Computed values

compound  symmetry  system  functional  result
MoS8W3  P-6m2, No. 187  at a pressure of 2 GPa  PBE+D3(BJ)  cell volume per atom 16.8 Å3/atom
Al3P2As  P3m1  -  LDA  direction-averaged hole mass mh (harmonic mean) 0.307 mₑ; polycrystalline shear modulus in the Voigt-Reuss-Hill approximation 44.88 GPa; VRH-averaged elastic modulus E 114.4 GPa; C11 153.3 GPa; C12 54.92 GPa
B6P  R-3m  -  PBE  static εr 7.8
PdAl  Pm-3m  on the lattice of PdIn  PBE  electronic DOS in a window of about ±0.2 eV centered on the Fermi energy 0.389 states/eV per atom; ⟨vF⟩ 8.963 10⁵ m/s; polycrystalline shear modulus in the Voigt-Reuss-Hill approximation 17.06 GPa; VRH-averaged elastic modulus E 44.49 GPa; C11 54.72 GPa; C12 29.47 GPa
Sn2HfZrO6  Fm-3m  -  PBEsol  E_f -2.47 eV atom⁻¹
Li8O6Ti  R-3, No. 148  -  PBE+U  direction-averaged hole mass mh (harmonic mean) 1.216 mₑ
Mo3Ni  P2/m, No. 10  -  AM05  electronic DOS in a window of about ±0.2 eV centered on the Fermi energy 0.900 states/eV per atom; ⟨vF⟩ 3.479 10⁵ m/s
CdCl4Zn  P2/m, No. 10  -  LDA  CBM effective mass 0.34 mₑ